{"compound": "Ba2RuCoO6", "space_group": "Fm-3m", "method": "PBEsol+SOC", "magnetization M [μ_B/atom]": 0.5}
{"compound": "Ca2In intermetallic", "space_group": "I4/mmm, tetragonal", "method": "BEEF-vdW", "E_form [eV per atom]": -0.3}